Computed values

alpha-quartz SiO2 [P3221], substitutional arsenic impurity at the silicon site, charge -1, atom: O with 1 Si at 1.61 Å and 1 As at 1.83 Å, 1.8 Å from the defect
functional: r2SCAN meta-GGA
Bader charge of O (ground state): -1.42 e
change in the Bader charge of O (from the perfect crystal): 0.20 e

m-HfO2, sulfur-vacancy pair (S_O–V_O), defect charge +2, O site with CN = 3, host d(O–Hf) = 2.04–2.14 Å
functional: r2SCAN meta-GGA
Bader charge of O (one atom 4.0 Å from the defect's centre): -1.31 e
Bader charge of O (one atom 4.1 Å from the defect's centre): -1.33 e
Bader charge of O (one atom 5.5 Å from the defect's centre): -1.33 e